Relaxed structures from a DFT study of a Ga vacancy near the interface of HfO2 on GaAs(110)

They can include metastable forms and reference structures, such as a clean host or a free molecule. Learned potentials proposed many of the starting structures, and made any amorphous part.

A periodic cell (As48Ga47H4Hf39O78, net moment 1 μB), relaxed in r2SCAN:
216
Lattice="11.3358 0 0 0 12.0234 0 -0.0142 0.5917 27.5038" pbc="T T T"
As 7.056 0.149 0.003
Ga 8.211 2.295 0.162
As 6.874 4.387 0.298
As 2.111 10.337 0.253
As 1.255 4.064 0.45
Ga 8.731 10.436 0.508
Ga 8.448 6.198 0.63
As 1.211 8.071 0.654
As 7.351 8.394 0.653
Ga 2.659 6.008 0.796
Ga 2.24 1.742 0.914
Ga 5.788 0.202 2.188
As 9.815 2.282 2.214
Ga 0.356 0.605 2.288
As 4.226 10.294 2.28
As 4.241 2.153 2.382
Ga 5.605 4.212 2.411
Ga 11.246 4.237 2.477
As 4.327 6.287 2.501
Ga 5.682 8.364 2.501
As 10.171 10.526 2.463
As 9.916 6.288 2.556
Ga 11.241 8.352 2.695
As 7.081 0.24 4.322
Ga 8.51 2.226 4.307
As 1.467 4.216 4.398
As 7.068 4.219 4.404
Ga 2.9 10.328 4.371
Ga 8.601 10.361 4.418
As 1.456 0.293 4.493
Ga 2.956 2.219 4.48
Ga 8.453 6.241 4.505
Ga 2.848 6.253 4.48
As 1.484 8.293 4.531
As 7.155 8.324 4.46
As 9.934 2.245 6.341
Ga 5.714 0.23 6.366
Ga 0.039 4.238 6.39
Ga 5.702 4.249 6.448
Ga 5.712 8.299 6.45
As 4.266 10.277 6.419
Ga 0.036 0.258 6.482
As 4.313 2.24 6.497
As 9.942 6.242 6.455
As 4.306 6.269 6.463
Ga 0.028 8.257 6.505
As 9.965 10.27 6.468
As 7.133 0.214 8.366
Ga 8.527 2.24 8.356
As 1.479 4.244 8.376
Ga 2.851 10.264 8.439
As 1.428 0.235 8.511
Ga 2.865 2.219 8.479
As 7.108 4.24 8.454
Ga 8.529 6.243 8.46
Ga 2.891 6.251 8.481
As 1.458 8.236 8.496
As 7.111 8.256 8.466
Ga 8.558 10.239 8.483
As 9.991 2.245 10.337
Ga 5.691 12.228 10.341
Ga 0.083 4.24 10.362
Ga 5.646 4.219 10.443
As 4.258 2.195 10.493
As 4.276 6.248 10.52
As 9.949 6.214 10.456
Ga 0.07 8.184 10.521
Ga 5.665 8.274 10.453
As 10.011 10.2 10.502
As 4.215 10.255 10.466
Ga 0.037 12.249 10.553
As 7.29 12.211 12.214
Ga 8.511 2.304 12.254
As 1.536 4.197 12.334
As 7.044 4.219 12.443
Ga 8.402 6.238 12.363
As 7.039 8.254 12.46
Ga 8.584 10.146 12.493
Ga 2.752 10.236 12.491
Ga 2.924 2.158 12.591
As 1.471 8.139 12.565
Ga 2.987 6.169 12.651
As 1.38 12.257 12.65
Ga 5.683 12.123 13.937
As 10.027 2.34 14.213
Ga -0.003 4.498 14.152
As 9.679 6.243 14.421
Ga 11.194 8.195 14.414
As 4.169 10.244 14.41
Ga 5.705 4.172 14.527
Ga 5.664 8.26 14.516
As 4.349 2.08 14.584
Ga 11.139 12.23 14.632
As 9.808 10.194 14.686
As 4.31 6.196 14.763
H 8.976 2.402 15.301
O 1.171 5.039 15.439
O 6.502 11.689 15.597
H 6.609 8.489 15.739
O 7.032 4.125 15.966
O 0.419 8.001 16.317
O 0.087 0.721 16.527
Hf 4.379 11.928 16.617
Hf 8.337 5.607 16.743
Hf 1.566 6.24 16.838
O 8.669 7.885 17.229
O 9.067 3.807 17.328
Hf 10.254 9.052 17.321
O 6.539 6.294 17.447
Hf 7.238 11.602 17.384
O 3.092 1.183 17.483
O 5.868 1.188 17.48
O 2.745 10.745 17.481
Hf 6.936 2.861 17.627
O 3.244 7.481 17.644
O 8.547 1.293 17.716
Hf 10.402 2.324 17.662
O 2.896 4.907 17.726
O 5.385 10.502 17.772
O 8.974 10.63 17.826
O 5.105 3.773 17.869
Hf 4.644 5.935 18.021
O 0.233 5.503 18.054
Hf 1.305 12.182 18.064
O 1.093 2.454 18.224
Hf 3.217 3.012 18.396
Hf 3.718 9.291 18.475
O 0.08 10.406 18.66
O 8.725 5.944 18.755
Hf 7.434 7.561 18.945
O 10.666 7.915 19.04
O 10.825 0.921 19.148
O 5.288 7.757 19.245
O 7.25 11.769 19.501
Hf 9.33 11.683 19.593
O 7.168 3.205 19.67
O 10.433 3.44 19.7
Hf 10.553 5.913 19.651
O 2.166 9.055 19.863
O 7.713 9.248 19.945
O 1.936 0.648 20.001
O 4.914 5.211 19.997
O 4.355 2.113 20.058
O 2.264 3.72 20.074
O 4.206 10.367 20.224
Hf 0.174 9.138 20.358
Hf 0.732 2.382 20.465
Hf 6.282 10.463 20.663
O 7.249 6.778 20.832
Hf 8.785 3.364 20.946
O 8.937 1.224 20.986
Hf 5.541 3.43 20.976
O 0.675 6.326 21.062
O 10.133 10.567 21.062
Hf 3.504 0.555 21.244
O 9.406 5.253 21.234
Hf 5.262 6.783 21.27
O 3.286 7.039 21.462
Hf 2.278 5.125 21.584
O 10.048 7.983 21.65
Hf 3.121 9.133 21.741
O 5.426 12.067 21.655
O 5.283 8.809 21.89
O 0.169 1.247 22.118
O 7.223 4.3 22.139
O 0.925 3.646 22.156
O 1.137 8.871 22.226
O 4.114 4.238 22.258
O 7.533 10.827 22.364
O 2.903 1.812 22.612
Hf 8.173 6.214 22.589
O 3.037 11.027 22.58
O 5.944 2.278 22.724
Hf 9.177 9.516 22.688
Hf 9.664 0.867 22.872
O 9.328 2.956 22.875
Hf 0.192 7.193 23.053
O 5.859 6.469 23.19
O 7.725 8.223 23.316
O 1.792 5.858 23.409
Hf 6.266 12.236 23.444
O 9.999 5.982 23.617
O 10.054 11.075 23.742
Hf 0.962 2.357 23.798
Hf 5.798 8.61 23.932
Hf 4.238 3.007 23.961
Hf 7.604 3.148 24.039
O 3.539 8.781 23.952
O 7.924 1.099 24.072
O 10.203 8.534 24.146
O 5.523 10.566 24.343
O 4.596 0.928 24.518
O 7.811 5.29 24.498
Hf 3.407 11.368 24.55
O 10.717 1.368 24.65
O 1.718 12.407 24.731
O 4.013 4.996 24.808
O 2.466 3.139 24.904
O 0.201 4.139 24.9
O 5.921 3.481 25.046
Hf 5.825 5.649 25.219
O 0.822 7.194 25.184
O 0.914 9.757 25.179
Hf 2.035 5.176 25.312
Hf 11.283 11.528 25.321
Hf 9.838 5.04 25.392
O 5.702 7.586 25.583
Hf 2.49 8.468 25.625
O 8.826 3.35 25.803
Hf 10.659 8.502 26.054
O 3.264 10.299 26.326
O 3.089 6.73 26.41
O 9.681 6.75 26.558
O 10.002 10.403 26.555
H 6.465 9.073 26.941
H 2.758 1.623 27.12

A periodic cell (As48Ga47H4Hf39O78, charge +1), relaxed in r2SCAN:
216
Lattice="11.3358 0 0 0 12.0234 0 -0.0142 0.5917 27.5038" pbc="T T T"
As 6.877 4.398 0.269
As 0.387 0.842 0.541
As 1.393 4.365 0.454
Ga 8.652 10.352 0.524
Ga 2.548 2.195 0.561
Ga 8.504 6.178 0.636
As 7.287 8.302 0.724
Ga 2.77 6.314 0.83
As 2.027 8.685 1.004
As 9.938 2.169 1.844
Ga 5.679 0.063 2.028
As 3.981 9.882 2.297
As 4.219 2.039 2.379
Ga 5.695 4.043 2.391
Ga 0.007 4.121 2.393
As 10.052 6.182 2.499
As 4.386 6.062 2.581
Ga 5.668 8.115 2.583
Ga 0.207 8.169 2.617
As 9.943 10.05 2.59
Ga 0.178 11.828 2.648
Ga 8.561 1.911 4.232
As 7.006 11.996 4.229
As 7.21 4.004 4.324
As 1.448 4.039 4.393
Ga 2.933 2.076 4.459
Ga 2.877 6.052 4.523
Ga 8.551 6.087 4.458
As 7.099 8.069 4.543
Ga 2.888 10.011 4.503
Ga 8.488 10.066 4.545
As 1.531 12.079 4.591
As 1.456 8.048 4.669
As 9.931 2.037 6.31
Ga 5.774 4.045 6.405
Ga 0.024 4.057 6.385
Ga 5.714 12.091 6.353
As 4.314 2.073 6.461
As 4.321 6.04 6.497
As 9.925 6.054 6.476
Ga 5.695 8.068 6.534
As 4.306 10.085 6.473
As 9.936 10.09 6.521
Ga 0.019 12.086 6.541
Ga 11.32 8.065 6.596
Ga 8.518 2.08 8.356
As 1.455 4.087 8.374
As 7.118 12.091 8.361
Ga 2.869 2.087 8.472
As 7.107 4.078 8.452
Ga 2.883 6.081 8.506
Ga 8.515 6.084 8.484
As 1.462 8.084 8.533
As 7.111 8.101 8.514
Ga 2.848 10.116 8.475
Ga 8.542 10.096 8.536
As 1.437 12.118 8.531
As 9.985 2.13 10.329
Ga 5.671 12.123 10.345
Ga 0.073 4.126 10.377
Ga 5.63 4.107 10.447
As 4.242 2.089 10.49
As 4.261 6.134 10.536
As 9.946 6.102 10.462
Ga 5.646 8.162 10.483
As 4.206 10.147 10.493
As 10.008 10.093 10.525
Ga 0.067 8.073 10.557
Ga 0.031 12.142 10.577
Ga 8.495 2.23 12.247
As 7.272 12.14 12.207
As 1.52 4.125 12.346
As 7.034 4.148 12.435
Ga 8.388 6.169 12.365
As 7.029 8.184 12.471
Ga 8.566 10.084 12.505
Ga 2.741 10.165 12.526
Ga 2.903 2.088 12.593
As 1.457 8.073 12.591
Ga 2.967 6.1 12.671
As 1.368 12.188 12.665
Ga 5.662 12.071 13.937
As 10.007 2.326 14.203
Ga 11.319 4.486 14.161
As 9.667 6.23 14.413
Ga 11.164 8.191 14.425
As 4.155 10.201 14.441
Ga 5.69 4.147 14.525
Ga 5.652 8.225 14.524
As 4.344 2.042 14.563
Ga 11.115 12.224 14.646
As 9.782 10.189 14.681
As 4.301 6.164 14.761
H 8.946 2.377 15.282
O 1.16 5.07 15.423
O 6.48 11.679 15.599
H 6.608 8.456 15.734
O 7.012 4.149 15.955
O 0.391 8.044 16.317
O 0.075 0.748 16.523
Hf 4.357 11.961 16.635
Hf 8.316 5.651 16.738
Hf 1.555 6.287 16.818
O 8.655 7.947 17.207
O 9.059 3.863 17.311
Hf 10.237 9.114 17.329
O 6.519 6.338 17.434
Hf 7.23 11.652 17.383
O 3.079 1.23 17.491
O 5.847 1.231 17.451
O 2.723 10.792 17.488
Hf 10.384 2.375 17.644
Hf 6.908 2.903 17.616
O 3.217 7.538 17.622
O 8.523 1.354 17.685
O 2.875 4.963 17.716
O 5.369 10.559 17.822
O 8.981 10.71 17.824
O 5.074 3.813 17.865
O 0.223 5.581 18.041
Hf 4.621 5.991 18.003
Hf 1.286 12.237 18.075
O 1.069 2.513 18.207
Hf 3.182 3.068 18.396
Hf 3.678 9.335 18.498
O 8.708 6.008 18.738
O 0.079 10.468 18.674
Hf 7.409 7.641 18.912
O 10.796 0.992 19.141
O 10.615 7.998 19.06
O 5.262 7.83 19.211
O 7.234 11.879 19.484
O 7.141 3.268 19.65
Hf 10.537 5.99 19.633
Hf 9.298 11.768 19.608
O 10.418 3.534 19.684
O 2.139 9.1 19.882
O 7.667 9.352 19.878
O 1.898 0.735 20.013
O 4.907 5.292 19.972
O 4.291 2.194 20.069
O 2.215 3.815 20.061
O 4.137 10.48 20.242
Hf 0.155 9.217 20.371
Hf 0.696 2.469 20.463
Hf 6.239 10.562 20.617
O 7.238 6.883 20.798
Hf 5.509 3.512 20.938
Hf 8.762 3.477 20.916
O 8.934 1.339 20.967
O 0.641 6.453 21.06
O 10.134 10.68 21.086
O 9.402 5.363 21.228
Hf 5.249 6.869 21.245
Hf 3.466 0.599 21.256
O 3.271 7.109 21.407
Hf 2.254 5.231 21.56
O 5.409 12.191 21.604
O 10.018 8.112 21.692
O 5.284 8.899 21.826
Hf 3.108 9.209 21.781
O 0.168 1.349 22.14
O 7.203 4.425 22.091
O 0.918 3.739 22.157
O 4.078 4.332 22.233
O 1.109 8.994 22.262
O 7.562 10.981 22.282
Hf 8.168 6.357 22.558
O 3.029 11.101 22.645
O 2.921 1.824 22.709
O 5.938 2.407 22.687
Hf 9.147 9.667 22.701
O 9.315 3.071 22.838
Hf 9.651 0.972 22.858
Hf 0.187 7.307 23.05
O 5.864 6.568 23.162
O 7.697 8.362 23.268
O 1.75 5.976 23.385
Hf 6.267 12.359 23.387
O 9.99 6.119 23.618
Hf 0.916 2.506 23.821
O 3.554 8.638 23.845
O 10.017 11.208 23.829
Hf 5.736 8.734 23.894
O 7.91 1.227 24.044
Hf 4.223 3.15 23.956
Hf 7.564 3.271 23.954
O 10.154 8.66 24.189
O 5.524 10.692 24.2
O 7.809 5.403 24.457
O 4.716 1.142 24.582
O 10.639 1.536 24.636
Hf 3.379 11.713 24.571
O 4.004 5.171 24.797
O 1.604 0.56 24.884
O 2.437 3.336 24.857
O 0.183 4.294 24.946
O 5.913 3.64 25.01
Hf 5.83 5.79 25.173
O 0.85 7.379 25.211
Hf 2.048 5.398 25.297
Hf 9.792 5.145 25.365
O 0.87 9.948 25.464
Hf 11.157 11.764 25.459
O 5.773 7.719 25.565
Hf 2.589 8.744 25.619
O 8.782 3.425 25.744
Hf 10.677 8.621 26.001
O 3.502 10.428 26.008
O 3.112 6.962 26.428
O 9.72 6.824 26.572
O 9.941 10.45 26.644
H 3.294 2.148 26.867
H 6.368 8.849 27.034
As 7.01 0.656 27.426
Ga 8.115 2.883 27.492

A periodic cell (As48Ga47H4Hf39O78, charge +1), relaxed in r2SCAN:
216
Lattice="11.3358 0 0 0 12.0234 0 -0.0142 0.5917 27.5038" pbc="T T T"
Ga 8.259 2.287 0.102
Ga 3.381 11.068 0.238
As 6.937 4.413 0.314
Ga 8.684 10.388 0.444
As 1.005 11.123 0.419
Ga 8.513 6.22 0.74
As 7.325 8.344 0.651
As 1.179 8.642 0.665
As 2.313 3.155 0.834
Ga 3.102 5.423 0.863
As 9.972 2.16 2.1
Ga 5.857 0.275 2.176
Ga 11.311 0.072 2.439
As 4.205 2.394 2.375
Ga 0.327 3.931 2.4
As 4.334 10.375 2.369
Ga 5.749 4.32 2.498
As 10.155 6.035 2.496
Ga 5.743 8.411 2.491
As 4.378 6.359 2.608
As 9.834 10.182 2.608
Ga 11.267 8.202 2.651
As 7.079 0.326 4.332
Ga 8.641 2.217 4.253
As 1.448 0.263 4.408
As 7.185 4.2 4.441
Ga 2.871 10.295 4.385
Ga 2.922 2.241 4.485
As 1.487 4.211 4.516
Ga 8.612 6.186 4.456
As 7.125 8.199 4.49
As 1.464 8.268 4.534
Ga 8.4 10.279 4.531
Ga 2.845 6.253 4.557
As 9.954 2.228 6.342
Ga 0.035 0.231 6.443
Ga 5.709 0.227 6.376
As 4.289 10.244 6.392
As 4.301 2.21 6.482
Ga 0.015 4.233 6.461
Ga 5.723 4.208 6.45
As 4.303 6.213 6.511
As 9.958 6.248 6.482
Ga 5.694 8.225 6.479
Ga 0.027 8.265 6.518
As 9.927 10.263 6.469
As 7.126 0.195 8.367
Ga 8.521 2.215 8.353
As 1.469 4.226 8.412
Ga 2.865 10.246 8.423
As 1.428 0.208 8.471
Ga 2.85 2.203 8.475
As 7.106 4.215 8.459
Ga 2.871 6.229 8.515
Ga 8.51 6.233 8.468
As 1.458 8.23 8.499
As 7.103 8.245 8.477
Ga 8.557 10.226 8.504
As 9.983 2.227 10.328
Ga 5.678 12.218 10.341
Ga 0.063 4.226 10.385
Ga 5.63 4.206 10.445
As 4.244 2.182 10.483
As 4.265 6.237 10.532
As 9.938 6.203 10.453
Ga 0.062 8.172 10.524
Ga 5.651 8.263 10.459
As 4.207 10.244 10.457
As 10.004 10.186 10.508
Ga 0.03 12.231 10.526
Ga 8.493 2.295 12.241
As 7.281 12.201 12.202
As 1.52 4.188 12.342
As 7.031 4.212 12.436
Ga 8.387 6.233 12.359
As 7.025 8.245 12.458
Ga 8.568 10.135 12.493
Ga 2.736 10.223 12.479
Ga 2.905 2.151 12.583
As 1.453 8.129 12.566
As 1.368 12.246 12.62
Ga 2.969 6.161 12.66
Ga 5.667 12.12 13.918
As 10.011 2.336 14.196
Ga 11.312 4.498 14.154
As 9.658 6.24 14.418
Ga 11.168 8.193 14.409
As 4.156 10.24 14.391
Ga 5.684 4.175 14.52
Ga 5.647 8.256 14.512
As 4.339 2.078 14.562
Ga 11.115 12.216 14.589
As 9.781 10.188 14.677
As 4.292 6.197 14.76
H 8.949 2.379 15.277
O 1.154 5.042 15.433
O 6.481 11.693 15.579
H 6.596 8.484 15.732
O 7.003 4.135 15.961
O 0.397 8.012 16.312
O 0.068 0.706 16.475
Hf 4.366 11.927 16.596
Hf 8.313 5.612 16.745
Hf 1.558 6.253 16.82
O 8.651 7.869 17.235
O 9.052 3.817 17.3
Hf 10.231 9.046 17.322
O 3.063 1.188 17.43
Hf 7.233 11.607 17.361
O 5.837 1.185 17.47
O 6.514 6.3 17.461
O 2.734 10.739 17.464
O 8.504 1.308 17.648
Hf 10.364 2.308 17.584
Hf 6.901 2.861 17.612
O 3.241 7.494 17.632
O 2.876 4.92 17.714
O 5.372 10.495 17.75
O 8.979 10.645 17.813
O 5.073 3.785 17.853
O 0.224 5.539 18.044
Hf 4.621 5.938 18.032
Hf 1.285 12.17 18.01
O 1.053 2.469 18.165
Hf 3.191 3.015 18.36
Hf 3.718 9.298 18.464
O 0.09 10.383 18.652
O 8.696 5.924 18.776
Hf 7.416 7.55 18.958
O 10.787 0.913 19.078
O 10.615 7.915 19.061
O 5.262 7.76 19.273
O 7.247 11.769 19.472
Hf 10.543 5.906 19.646
Hf 9.316 11.67 19.601
O 7.121 3.205 19.66
O 10.393 3.459 19.657
O 1.933 0.666 19.915
O 2.176 9.051 19.872
O 7.701 9.259 19.912
O 4.334 2.13 20.015
O 2.234 3.734 20.04
O 4.889 5.216 20.015
O 4.201 10.429 20.204
Hf 0.171 9.125 20.346
Hf 0.688 2.381 20.358
Hf 6.292 10.47 20.657
Hf 8.754 3.39 20.912
O 7.235 6.815 20.868
O 8.918 1.241 20.952
Hf 5.503 3.434 20.977
O 10.116 10.518 21.045
Hf 3.547 0.467 21.1
O 0.665 6.338 21.059
O 9.429 5.258 21.262
Hf 5.235 6.785 21.291
O 3.26 7.018 21.546
Hf 2.221 5.091 21.595
O 5.476 12.139 21.589
O 9.969 7.928 21.722
Hf 3.089 9.125 21.76
O 5.249 8.825 21.898
O 0.149 1.142 21.951
O 0.911 3.555 22.114
O 7.206 4.36 22.112
O 1.105 8.88 22.219
O 4.073 4.239 22.296
O 7.547 10.864 22.319
O 2.991 1.727 22.541
O 3.042 11.032 22.506
Hf 8.22 6.262 22.582
O 5.933 2.342 22.735
Hf 9.158 9.544 22.718
Hf 9.65 0.912 22.844
O 9.292 2.974 22.828
Hf 0.176 7.226 23.089
O 5.789 6.514 23.228
O 1.654 5.764 23.432
O 7.698 8.26 23.38
Hf 6.276 12.303 23.398
Hf 1.183 2.038 23.546
O 10.043 5.94 23.723
O 10.007 11.13 23.738
Hf 5.74 8.617 23.944
Hf 4.203 3.038 23.997
Hf 7.595 3.213 24.006
O 3.491 8.902 24.01
O 7.924 1.152 24.063
O 10.246 8.586 24.153
O 5.579 10.6 24.265
O 4.602 0.944 24.474
O 10.825 1.437 24.526
O 7.75 5.356 24.472
Hf 3.493 11.287 24.495
O 2.27 3.268 24.699
O 1.774 12.344 24.654
O 3.97 5.02 24.947
O 5.9 3.524 25.037
Hf 5.794 5.68 25.215
O 0.923 7.347 25.16
Hf 1.95 5.306 25.35
O 0.973 9.877 25.264
Hf 11.282 11.608 25.324
Hf 9.703 5.197 25.546
O 5.488 7.604 25.614
O 8.799 3.383 25.776
Hf 2.524 8.594 25.83
O 0.18 4.687 25.98
Hf 10.687 8.609 26.076
O 3.504 10.345 26.295
O 9.849 10.419 26.447
O 9.608 6.939 26.602
O 2.828 6.741 26.687
H 6.42 8.759 26.961
H 4.069 0.877 27.124
As 7.057 0.758 27.49

A periodic cell (As48Ga47H4Hf39O78, charge +1), relaxed in r2SCAN:
216
Lattice="11.3358 0 0 0 12.0234 0 -0.0142 0.5917 27.5038" pbc="T T T"
H 2.166 1.108 0.054
Ga 8.279 2.269 0.114
As 6.926 4.37 0.283
As 1.226 4.356 0.469
Ga 8.694 10.395 0.482
Ga 8.476 6.194 0.623
As 7.304 8.364 0.63
As 1.279 8.326 0.723
Ga 2.593 2.416 0.785
Ga 2.668 6.27 0.797
As 2.098 10.687 0.864
Ga 5.786 0.213 2.135
As 10.011 1.999 2.106
As 4.351 2.256 2.405
Ga 5.724 4.304 2.415
Ga 5.601 8.36 2.442
As 4.086 10.378 2.396
Ga 0.299 11.904 2.442
Ga 11.247 4.064 2.525
As 4.314 6.292 2.524
As 9.903 6.12 2.57
As 9.921 10.192 2.577
Ga 11.233 8.15 2.698
Ga 8.585 2.1 4.212
As 7.027 0.189 4.308
As 7.134 4.138 4.398
As 1.451 4.194 4.423
Ga 2.904 2.211 4.467
Ga 2.844 6.234 4.516
Ga 8.425 6.209 4.503
As 7.022 8.257 4.462
Ga 8.451 10.245 4.523
Ga 2.856 10.263 4.542
As 1.457 0.234 4.552
As 1.439 8.235 4.568
As 9.897 2.197 6.325
Ga 5.688 0.193 6.382
Ga 5.711 4.171 6.433
Ga 11.328 4.199 6.405
Ga 11.315 0.218 6.521
As 4.278 2.189 6.474
As 4.288 6.181 6.487
As 9.901 6.214 6.46
Ga 5.669 8.21 6.5
Ga 11.33 8.212 6.544
As 4.274 10.216 6.505
As 9.918 10.221 6.492
Ga 8.499 2.2 8.361
As 1.434 4.203 8.382
As 7.109 12.2 8.372
As 1.398 0.194 8.523
Ga 2.826 2.184 8.476
As 7.082 4.194 8.456
Ga 2.86 6.196 8.502
Ga 8.502 6.199 8.478
As 1.437 8.192 8.515
As 7.092 8.211 8.487
Ga 2.82 10.225 8.493
Ga 8.532 10.2 8.517
As 9.965 2.211 10.335
Ga 0.052 4.205 10.38
Ga 5.617 4.187 10.449
Ga 5.662 12.202 10.35
As 4.227 2.167 10.483
As 4.25 6.215 10.528
As 9.925 6.179 10.462
Ga 0.046 8.148 10.54
Ga 5.636 8.242 10.471
As 4.193 10.227 10.498
As 9.989 10.167 10.518
Ga 0.009 12.218 10.573
As 7.265 12.19 12.212
Ga 8.485 2.281 12.255
As 1.514 4.174 12.338
As 7.02 4.197 12.44
Ga 8.375 6.217 12.368
As 7.016 8.232 12.468
Ga 8.558 10.127 12.505
Ga 2.726 10.215 12.52
Ga 2.9 2.138 12.593
As 1.451 8.118 12.573
Ga 2.961 6.146 12.661
As 1.358 12.239 12.658
Ga 5.657 12.104 13.937
As 10.002 2.333 14.207
Ga 11.313 4.487 14.156
As 9.666 6.237 14.411
Ga 11.171 8.191 14.414
As 4.148 10.229 14.428
Ga 5.687 4.159 14.53
Ga 5.64 8.248 14.524
As 4.331 2.067 14.576
Ga 11.117 12.23 14.643
As 9.788 10.193 14.683
As 4.293 6.183 14.76
H 8.944 2.401 15.287
O 1.155 5.034 15.433
O 6.483 11.679 15.592
H 6.591 8.476 15.742
O 7.025 4.125 15.954
O 0.41 8.01 16.305
O 0.09 0.733 16.525
Hf 4.374 11.933 16.629
Hf 8.333 5.614 16.734
Hf 1.571 6.25 16.818
O 8.669 7.9 17.208
O 9.067 3.82 17.319
Hf 10.253 9.067 17.314
O 6.537 6.3 17.433
Hf 7.242 11.615 17.372
O 3.095 1.196 17.493
O 5.867 1.198 17.465
O 2.744 10.759 17.486
Hf 6.93 2.87 17.617
O 3.242 7.498 17.625
O 8.549 1.308 17.695
Hf 10.404 2.339 17.655
O 2.894 4.922 17.717
O 5.388 10.519 17.797
O 8.982 10.65 17.816
O 5.097 3.776 17.862
O 0.244 5.533 18.047
Hf 4.641 5.949 18.009
Hf 1.306 12.202 18.072
O 1.094 2.469 18.223
Hf 3.209 3.028 18.398
Hf 3.708 9.3 18.479
O 8.728 5.962 18.739
O 0.089 10.425 18.65
Hf 7.432 7.587 18.919
O 10.649 7.943 19.041
O 10.823 0.944 19.146
O 5.286 7.771 19.217
O 7.256 11.811 19.482
Hf 10.556 5.94 19.637
Hf 9.326 11.705 19.58
O 7.156 3.222 19.659
O 10.44 3.477 19.694
O 2.163 9.062 19.854
O 7.696 9.283 19.91
O 1.924 0.674 20.02
O 4.924 5.223 19.981
O 4.319 2.134 20.078
O 2.244 3.758 20.067
O 4.173 10.421 20.236
Hf 0.179 9.165 20.346
Hf 0.726 2.414 20.47
Hf 6.272 10.505 20.634
O 7.257 6.806 20.802
Hf 8.776 3.415 20.918
O 8.948 1.278 20.959
Hf 5.528 3.448 20.961
O 10.139 10.592 21.044
O 0.66 6.364 21.068
O 9.413 5.294 21.226
Hf 5.271 6.807 21.24
Hf 3.489 0.542 21.269
O 3.289 7.047 21.378
Hf 2.281 5.167 21.564
O 5.431 12.129 21.623
O 10.04 8.019 21.664
Hf 3.13 9.144 21.746
O 5.311 8.833 21.824
O 0.191 1.285 22.142
O 7.224 4.342 22.119
O 0.964 3.664 22.181
O 1.134 8.917 22.226
O 4.101 4.257 22.253
O 7.57 10.902 22.306
Hf 8.179 6.266 22.563
O 2.939 1.785 22.701
O 5.958 2.329 22.722
Hf 9.165 9.555 22.67
O 3.064 11.026 22.653
Hf 9.662 0.935 22.834
O 9.332 3.008 22.85
Hf 0.195 7.247 23.05
O 5.881 6.487 23.162
O 7.715 8.269 23.276
O 1.794 5.915 23.393
Hf 6.287 12.286 23.407
O 10.005 6.04 23.613
O 10.068 11.131 23.698
Hf 0.975 2.406 23.839
O 3.58 8.528 23.79
Hf 5.762 8.647 23.888
Hf 4.249 3.057 23.969
Hf 7.603 3.194 24.005
O 7.941 1.148 24.063
O 10.198 8.617 24.177
O 5.536 10.605 24.214
O 7.834 5.329 24.481
O 4.705 1.029 24.6
O 10.697 1.429 24.642
Hf 3.427 11.538 24.606
O 4.022 5.072 24.802
O 0.22 4.206 24.933
O 1.689 12.505 24.854
O 2.489 3.203 24.964
O 5.935 3.549 25.038
Hf 5.848 5.706 25.177
O 0.823 7.249 25.194
O 0.964 9.842 25.223
Hf 11.235 11.57 25.248
Hf 2.055 5.281 25.284
Hf 9.838 5.101 25.378
Hf 2.605 8.573 25.532
O 5.743 7.63 25.56
O 8.84 3.39 25.794
O 3.556 10.194 26.025
Hf 10.744 8.549 26.053
O 3.099 6.83 26.432
O 9.72 6.804 26.575
O 10.065 10.502 26.594
H 6.427 8.922 26.911
As 7.044 0.727 27.477
